Computed values

According to HSE06 hybrid DFT, an O vacancy with added NH near the interface of Al2O3 on GaN(0001) (0.8 Å deep in a-Al2O3 on Ga-face GaN (0001), interface 1) (remark: one site in one model; not checked against measurements) has a dissociation energy into the defect plus a free NH radical (positive if bound), charge +1 conserved of 4.01 eV, a dissociation energy into the defect plus a free NH radical (positive if bound), charge 0 conserved of 6.10 eV and a binding energy of NH (positive for bound) referenced to the free NH radical, E_F at the conduction-band minimum of GaN of 6.10 eV.